DFT results

OsAl (Pm-3m), Ga on Al's site; PBEsol on r²SCAN geometries (remark: not checked against measurements); solution energy (against bulk Ga and bulk Al): 0.84 eV
hexagonal CW (P-6m2, hexagonal), interstitial nitrogen (N_i), most stable site: N substituting for C with the C atom pushed out, N with 1 C neighbours, C atoms relaxed off their lattice sites, NH3 as N source, H2 released; PBEsol on rescaled r²SCAN geometries (remark: not checked against measurements); solution energy (without zero-point energy): 4.96 eV; solution energy (with zero-point energy from r2SCAN): 4.61 eV
isolated Mg atom dissolved in a-SiOₓ of composition x = 1.75, net charge +2, Fermi energy at midgap, cell average over ground-state sites; DD-PBE0 on r²SCAN geometries (remark: not checked against measurements; the glass is a bond-switching model); solution energy (against a free Mg atom): -0.59 eV
tetragonal Si2W (I4/mmm, tetragonal), interstitial niobium (Nb_i); r²SCAN (remark: not checked against measurements; may not be converged with the cell's size; it pushes an atom of W off its site); solution energy (against bulk Nb): 7.81 eV
hexagonal MoP (P-6m2, hexagonal), substitutional zinc impurity at the phosphorus site (Zn_P), chemical-potential range limited by precipitation of the pure elements or by vacancies forming spontaneously, without other compounds as competing phases; optB86b-vdW on r²SCAN geometries (remark: not checked against measurements); solution energy (Mo-rich, Zn from bulk Zn): 0.75 eV; solution energy (P-rich, Zn from bulk Zn): 2.12 eV
cubic CNb (Fm-3m, cubic), boron trapped by the niobium vacancy, B coordinated by 3 C, vacancy formation energy included, referenced to α-rhombohedral B and elemental Nb; RPBE on rescaled r²SCAN geometries (remark: not checked against measurements; the defect's cell may have distorted, which slightly raises its energy); solution energy (without zero-point energy): 4.32 eV
ZrO2 glass, one triplet O2 molecule, lowest-energy solute site in one amorphous cell, centred 1.92 Å from the nearest atom of the solute-free host, minimum solute–host separation r(O–Zr) = 2.37 Å; PBE0-D3(BJ) on r²SCAN+rVV10 geometries (remark: not checked against measurements; a learned potential made the glass; the search can miss sites where the gas takes an electron or reacts); solution energy (from the free gas, negative if bound): 1.08 eV
added Ta atom in a-SiN:H (H content 20 at.%), net charge +3, Fermi energy at midgap, cell average over ground-state sites; HSE06 on r²SCAN geometries (remark: not checked against measurements; the glass is a bond-switching model; the glass settled further in some cells); solution energy (against a free Ta atom): -3.15 eV
tetragonal AlN2Ti (I41/amd, tetragonal), substitutional indium impurity at the titanium site (In_Ti), ordered alloy; optB86b-vdW on r²SCAN geometries (remark: not checked against measurements); solution energy (against bulk In and bulk Ti): 5.62 eV
cubic AlSc (Pm-3m, cubic), substitutional cobalt impurity at the aluminum site (Co_Al), chemical-potential range limited by precipitation of the pure elements or by vacancies forming spontaneously, without other compounds as competing phases; PBEsol on r²SCAN geometries (remark: not checked against measurements); solution energy (Sc-rich, Co from bulk Co): -0.55 eV; solution energy (Al-rich, Co from bulk Co): 0.38 eV
InGaZnO4 glass, one Kr atom, lowest-energy solute site in one amorphous cell, centred 1.67 Å from the nearest atom of the solute-free host, minimum solute–host separation r(Kr–O) = 2.75 Å; PBE0-D3(BJ) on r²SCAN+rVV10 geometries (remark: not checked against measurements; a learned potential made the glass; bonds of the glass change; the energy may include a settling of the glass); solution energy (from the free gas, negative if bound): 1.69 eV
hexagonal AlNTi2 (P63/mmc, hexagonal), substitutional rhenium impurity at the titanium site (Re_Ti); PBEsol on r²SCAN geometries (remark: not checked against measurements); solution energy (against bulk Re and bulk Ti): 2.29 eV
hexagonal B2Zr (P6/mmm, hexagonal), substitutional rhenium impurity at the zirconium site (Re_Zr); PBEsol on r²SCAN geometries (remark: not checked against measurements; may not be converged with the cell's size); solution energy (against bulk Re and bulk Zr): 3.91 eV
IrSi (Pnma), interstitial F, most stable site, F taken from F2 gas; PBEsol on rescaled r²SCAN geometries (remark: not checked against measurements); solution energy (without zero-point energy): 0.71 eV; solution energy (with zero-point energy from r2SCAN): 0.75 eV
cubic CoSi2 (Fm-3m, cubic), interstitial vanadium; r²SCAN (remark: not checked against measurements); solution energy (against bulk V): -0.94 eV
hexagonal NTa (P-62m, hexagonal), substitutional yttrium impurity at the tantalum site (Y_Ta), lowest of the nonequivalent sites, elemental-reference or zero-vacancy-energy bounds for the rich limits, equilibrium with other compounds disregarded; optB86b-vdW on r²SCAN geometries (remark: not checked against measurements; may not be converged with the cell's size); solution energy (Ta-rich, Y from bulk Y): -0.63 eV; solution energy (N-rich, Y from bulk Y): -3.31 eV